Simulation summary

an O vacancy near the interface of HfO2 on GaN(0001), 3.0 Å into the amorphous HfO2 from interface 1, the Ga face, (0001), of GaN against HfO2, at a site bonded to 3 Hf | HSE06 hybrid DFT (remark: one site in one model; one charge is only metastable; the glass itself may hold the carrier; includes a wider rearrangement of the stack; the defect moves or rebonds away from this site; a lower structure may be missing; this method missed its lab check; includes rebonding) | vertical level above valence band of GaN (charge +1 to +2) 2.42 eV | relaxation energy after the vertical transition (charge +1 to +2) 1.51 eV | mass-weighted displacement ΔQ between the charge states (+2/+1) 20.3 amu^½ Å
pristine C54 TiSi2(001), surface Ti atom (bonded to H and 8 Si, and to C of the adsorbate; level with the adsorbate-free surface's top heavy atom; one of 2 alike) beside intact adsorbed Ti(OiPr)4, coverage = 0.64/nm2 | PBEsol ΔSCF on r2SCAN+rVV10 geometries (remark: its lab check passed, but had no case like this; the thin slab distorts; the surface is metastable, as it has a lower form) | core-level Ti 2p3/2 binding-energy shift (relative to the substrate's own line) 0.42 eV
SiO2 on (110) silicon, Si dangling bond (backed by three Si, a centre of the Pb family) near the interface, 0.9 Å into the Si from interface 1, total charge 0, reaction: Si• + H2S → Si-SH + H | HISS + transition-state theory with a kT/h prefactor (remark: one path at one site in one model; the bonds that change differ from those named; the released atom ends up bonded, not free; the products have a lower arrangement; not checked against measurements) | log10 of the zero-point-corrected reverse rate per second (at 125 °C) 5.0 | log10 of the zero-point-corrected reverse rate per second (at 400 °C) 8.5
gaseous Ge(OH)(dmap), name: (1-dimethylamino-2-propoxo)(hydroxo)germanium | binary-encounter-Bethe (BEB) theory on G0W0 levels//ωB97X-D3(BJ) (remark: not checked against measurements) | electron-impact ionization rate coefficient (Maxwellian electrons, kT = 2 eV) 7.1e-16 m³/s | electron-impact ionization rate coefficient (Maxwellian electrons, kT = 3 eV) 5.2e-15 m³/s | electron-impact ionization rate coefficient (Maxwellian electrons, kT = 5 eV) 3.2e-14 m³/s | electron-impact ionization rate coefficient (Maxwellian electrons, kT = 10 eV) 1.6e-13 m³/s
gas-phase dissociative ionization e⁻ + SeCl(OtBu) → Se(OtBu) + Cl⁺ + 2 e⁻ | ωB97M-V//ωB97X-D3(BJ) (remark: not checked against measurements) | thermochemical threshold energy at 0 K 15.61 eV
process NH2OH + SiH2(OH)(SiH3) → SiH2(OH)(ONH2) + SiH4 in the aqueous phase, undissociated species, c = 1 mol/L, pure H2O as implicit solvent only | ωB97M-V/SMD//B3LYP-D4 (remark: checked against only a few measurements) | Gibbs energy of reaction at 25 °C -108.1 kJ/mol | electronic energy of reaction -106.5 kJ/mol
SiO2 on a 4H-SiC(11-20) substrate, Si vacancy (charge -3; spin moment 1 μB; 6.8 Å into the 4H-SiC from the interface; nearest its centre are C at 2.0 Å, C at 2.1 Å and C at 2.1 Å) in a stack | PBEsol on HSE06 geometries (remark: atoms' shifts narrowly missed their lab check; one small model of the interface) | initial-state C 1s binding-energy shift caused by the defect (one atom 2.0 Å from the defect's centre) -2.41 eV | initial-state C 1s binding-energy shift caused by the defect (one atom 2.1 Å from the defect's centre, the 3rd highest in value of 3 sorts there) -2.61 eV | initial-state C 1s binding-energy shift caused by the defect (one atom 2.1 Å from the defect's centre, the 2nd highest in value of 3 sorts there) -2.54 eV | initial-state C 1s binding-energy shift caused by the defect (one atom 2.1 Å from the defect's centre, the highest in value of 3 sorts there) -1.14 eV | initial-state Si 2p binding-energy shift caused by the defect (mean over 2 atoms 3.0 Å from the defect's centre, the 3rd highest in value of 3 sorts there) -1.53 eV | initial-state Si 2p binding-energy shift caused by the defect (mean over 5 atoms 3.0 Å from the defect's centre, the 2nd highest in value of 3 sorts there) -1.43 eV
amorphous SiO2 with 4.1 OH per nm², C atom (in a molecule with no bond to the surface; bonded to 3 H and N) of intact adsorbed MeNH2, coverage 0.69 per nm² | PBEsol ΔSCF on r2SCAN+rVV10 geometries (remark: its lab check passed, but had no case like this; one small patch, and a learned potential made the glass; the surface is metastable, as it has a lower form) | core-level C 1s binding energy (from the vacuum level of the adsorbate-free surface, calibrated to one measured line) 291.69 eV
fluorinated monoclinic HfO2(-111) surface with 18.3 F atoms per nm², one impact of a neutral 25 eV Cl atom, incident along the surface normal, aim point 0.1 Å from the topmost Hf, trajectory 0.54 Å from F (1.8 Å above the top) and 0.10 Å from a top Hf, T = 0 K | r2SCAN molecular dynamics (remark: one trajectory, not a mean) | greatest depth of the Cl (below the host's highest atom, negative above it) -1.68 Å | closest approach of the projectile to any F atom 1.32 Å | closest approach of the projectile to any Hf atom 2.03 Å | closest approach of the projectile to any O atom 2.23 Å | greatest recoil energy of any of the slab's O atoms 1.52 eV | greatest recoil energy of any of the slab's Hf atoms 1.28 eV
[Ti(H3SiO4)2(OH)3(H2O)]⁻ in aqueous solution, octahedral, singlet, ligand bound by 2 O, protonated at O ×6; ligand, in any protonation state: silicate | B3LYP-D4/C-PCM with no outer waters | highest harmonic wavenumber 3834 cm-1
β-Si3N4 (P6_3/m, hexagonal), nearest-neighbor Si_N–Ti_Si pair, charge +2, spin 3/2, on the N site with 3 Si at a mean 1.74 Å, about Cs symmetry, nucleus: Si with 4 N at 1.72 to 1.79 Å, 3.5 Å from the atom with the most spin, mean of 2 alike | HSE06 hybrid DFT (remark: the ground state is unsure; the isotropic part lacks core polarization) | principal ²⁹Si hyperfine value (smallest in size) -4.90 MHz | principal ²⁹Si hyperfine value (middle in size) -5.06 MHz | principal ²⁹Si hyperfine value (largest in size) -6.43 MHz
In-Ga-O in the amorphous phase (In:Ga at. ratio 3:1), O atom (bonded to 3 In and 1 Ga; 3.03 Å from the defect) at an O vacancy holding two H (charge 0; as two H on metals; the missing O was bonded to 4 In; nearest metals In at 2.2 Å, In at 2.2 Å, In at 2.2 Å, In at 2.4 Å and In at 3.7 Å) | r2SCAN meta-GGA (remark: such values missed their lab check; a learned potential made the glass) | quadrupole coupling C_Q of ¹⁷O -3.28 MHz | field-gradient asymmetry η 0.88
Aurivillius-phase SrBi2Ta2O9 (Cmc21), Ir on Bi's site, with the pure elements as reservoirs | HSE06 hybrid DFT (remark: a hybrid suits this metal reservoir poorly; not checked against measurements) | formation energy with Fermi level in mid gap 3.14 eV | most stable charge with Fermi level in mid gap 0.00 e | formation energy with Fermi level at valence band top (charge +4) -2.57 eV | formation energy with Fermi level at valence band top (charge +3) -1.84 eV | formation energy with Fermi level at valence band top (charge +1) 1.30 eV | formation energy with Fermi level at valence band top (charge 0) 3.14 eV
wurtzite AlN (P63mc), Hf on Al's site next to Ti on Al's site, charge +1, spin 1/2, about Cs symmetry, nucleus: Al with 4 N at 1.87 to 1.91 Å, 2.96 Å from the atom with the most spin, mean of 2 alike | r2SCAN on HSE06 geometries (remark: the isotropic part lacks core polarization) | isotropic ²⁷Al hyperfine coupling a 3.92 MHz | axial ²⁷Al hyperfine coupling b (A∥ = a + 2b) 0.58 MHz
SiGe (F-43m) with a substitutional beryllium concentration of 1.5×10²¹ cm⁻³ (6.25% of the germanium sublattice), ordered alloy, neutral dopants in a periodic supercell, undoped r2SCAN lattice parameters, without SOC | LAK on r2SCAN geometries (remark: not checked against measurements) | Fermi level below the valence band edge (undoped host with as many holes in rigid bands) 0.660 eV | density of states at the Fermi level (undoped host with as many holes in rigid bands) 7.8e+21 per eV per cm³
InP(110) (clean surface), reaction Te(C2H5)2(g) → TeC2H5* + C2H5* (dissociative adsorption; TeC2H5 goes to the In atom and C2H5 to the P atom) at two bonded surface atoms (bare In and bare P), 1.47 nm² supercell | HSE06-D3(BJ)//r2SCAN+rVV10 (remark: not checked against measurements) | adsorption energy before reaction (negative if bound) -1.69 eV | reaction energy (from the separated reactants to the product) -2.09 eV
a-InGaZnO (In:Ga:Zn = 1:3:6), O atom (neighbours Zn at 1.92 Å (which has 4 O), Zn at 1.94 Å (5 O), Zn at 1.97 Å (5 O), Zn at 2.01 Å (5 O)), undefected host, quenched structure no. 5, broadening width 1 eV, energies corrected to reproduce the experimental peak in ZnO | r2SCAN with a full core hole (remark: such values missed their lab check; a learned potential made the glass) | onset of the O K-edge absorption (where the cross-section reaches 0.25 Mb) 532.02 eV | centroid of the O K-edge absorption (over 528 to 548 eV) 539.07 eV | peak energy of the O K-edge absorption (1st of 2 peaks) 534.7 eV | peak energy of the O K-edge absorption (2nd of 2 peaks) 543.6 eV
adsorbed CH3CHCH2 on Rh(100) | detailed balance with unit sticking on r2SCAN+rVV10//rev-vdW-DF2 (remark: the same calculation in rev-vdW-DF2 missed its lab check on binding energies) | log10 of the desorption rate constant in s⁻¹ (200 °C) -0.9 | log10 of the desorption rate constant in s⁻¹ (300 °C) 2.2 | log10 of the desorption rate constant in s⁻¹ (400 °C) 4.3
bare m-ZrO2(001) surface, ordered monolayer of the sulfonic acid C18H38O3S (R-SO3H → RSO3* + H*, R = octadecyl, H* on a surface anion) | BEEF-vdW on rev-vdW-DF2 geometries (remark: this kind of calculation missed its lab check; at one density or more, includes a rearrangement of the surface) | packing density with the lowest energy per molecule (out of 2.48 and 3.73) 2.48 molecules/nm²
PtAl2 (Fm-3m, cubic), fluorite-type structure, uniaxial strain normal to (110), lateral lattice fixed | r2SCAN meta-GGA (remark: past the first instability in r2SCAN) | distance between the Pt-Al neighbours that the load stretches most (at 18% tensile strain) 2.838 Å | distance between the Pt-Al neighbours that the load stretches most (at 21% tensile strain) 2.895 Å | distance between the Pt-Al neighbours that the load stretches most (at 24% tensile strain) 2.955 Å | distance between the Pt-Al neighbours that the load stretches most (at 27% tensile strain) 3.013 Å
bare Ir(111), band of the Mo-O stretch of O bonded to Ir and Mo (one mode per cell) at the reacting site after the step MoOCl4 → MoOCl3* + Cl*, 1.0 nm² cell | DFT (PBEsol) (remark: not checked against measurements; the product may have lower forms) | infrared intensity (per cell, field normal to the surface) 0.1 km/mol
3C-SiC (F-43m, cubic), V_Si-mediated Al_Si diffusion, path: the lowest for long-range travel, charge -1 | r2SCAN meta-GGA (remark: a change of spin could lower the barrier; the pair may not be bound; not checked against measurements) | lowest principal value of the saddle's elastic dipole less the ground state's orientation average (positive if it expands the crystal) 5.2 eV | middle principal value of the saddle's elastic dipole less the ground state's orientation average (positive if it expands the crystal) 12.0 eV | highest principal value of the saddle's elastic dipole less the ground state's orientation average (positive if it expands the crystal) 30.7 eV
AlAs (F-43m, cubic), (111)[11-2] shear at a constant hydrostatic pressure of 8 GPa, other stress components relaxed, stress and strain relative to the hydrostatic state | r2SCAN meta-GGA | stiffness of the softest long-wavelength acoustic wave (at 28% shear strain) 5.7 GPa
ordered Hf0.5Zr0.5O2 (Pc, monoclinic), nearest-neighbor N_O–Y_Hf pair, polar orthorhombic phase, Hf and Zr in alternate (001) planes, charge +3, spin 1/2, on the O site with 2 Hf and 1 Zr at a mean 2.11 Å, about C1 symmetry, nucleus: Zr with 6 O at 1.99 to 2.24 Å and 1 N at 2.26 Å, 2.26 Å from the atom with the most spin | HSE06 hybrid DFT (remark: the isotropic part lacks core polarization) | axial ⁹¹Zr hyperfine coupling b (A∥ = a + 2b) -5.61 MHz
α-Al2O3, nearest-neighbor Zr_Al–H_i pair, charge -1, spin 1/2, about C1 symmetry, nucleus: Zr with 1 H at 1.77 Å and 6 O at 2.07 to 2.22 Å, part of the defect and with the most spin | HSE06 hybrid DFT (remark: not checked against measurements) | quadrupole coupling eQVzz/h of ⁹¹Zr -48.2 MHz | field-gradient asymmetry η 0.52
pristine RuAl(110), ordered monolayer of the alkyne C20H38 (R-C≡CH → RCC* + ½ H2, R = octadecyl), areal density 5.32 nm⁻², 2-molecule supercell | r2SCAN+rVV10 on rev-vdW-DF2 geometries (remark: this kind of calculation missed its lab check; r2SCAN+rVV10's magnetism here may be an artefact; such changes were mostly too negative) | change in work function on coating -1.27 eV
ZrO2 (polar orthorhombic, No. 29) doped with Y on 6.25% of cation sites and H on 3.12% of anion sites, cell and ions relaxed to zero stress, single Zr30Y2O62H2 SQS cell | DFT (PBEsol) (remark: not checked against measurements) | lattice constant a 5.262 Å | lattice constant b 5.063 Å | lattice constant c 5.091 Å
β-Ga2O3 (C2/m), Be on Ga's site next to interstitial H, charge +1, spin 1/2, on the Ga site with 4 O at a mean 1.84 Å, about C1 symmetry, nucleus: Ga with 6 O at 1.91 to 2.11 Å, 2.11 Å from the atom with the most spin | r2SCAN on HSE06 geometries | quadrupole coupling eQVzz/h of ⁶⁹Ga 13.8 MHz | net spin on the atom (in its Voronoi cell) -0.006 electrons
Cl loss from SiCl4* to give SiCl3* and Cl* on the Si-terminated (111) facet of NiSi2 already carrying 13.0 Si adatoms per nm², surface cell area 1.15 nm² | r2SCAN+rVV10//rev-vdW-DF2 (remark: not checked against measurements; the surface itself rearranges) | reaction energy (each species adsorbed separately) -1.08 eV
CH3OH(ads) → CH2OH(ads) + H(ads) on Ru(0001) at a CH3 precoverage of 5.9 nm⁻², surface cell area 1.02 nm² | harmonic transition-state theory on rev-vdW-DF2 (remark: this method missed its lab check on clean surfaces' barriers) | log10 of the forward rate constant in s⁻¹ (200 °C) 5.8 | log10 of the forward rate constant in s⁻¹ (300 °C) 6.9 | log10 of the forward rate constant in s⁻¹ (400 °C) 7.7 | log10 of the backward rate constant in s⁻¹ (300 °C, per site at unit coverages) 4.6
zinc blende GaN with Ca on 12.5% of the cation sites and Ge on 12.5% of the cation sites, stress-free, one quasi-random Ga36Ca6Ge6N48 cell | r2SCAN+rVV10 | volume per cation site 23.87 Å³
GaAs, Rh_Ga defect, total magnetic moment 2 μB for q = 0 and 3 μB for q = -1 | r2SCAN meta-GGA (remark: the spin is unsure; this method missed its lab check) | transition level above valence band (0/-1) 0.57 eV | transition level below conduction band (0/-1) 0.38 eV